{"compound": "Ti3HfC2N2", "space_group": "Pmmm", "system": "O atom occupying a N lattice site (ON) (next to 2 Hf and 4 Ti), doped with 25% oxygen", "method": "WC", "density of states within about 0.4 eV of the Fermi level [states/eV per atom]": 0.291}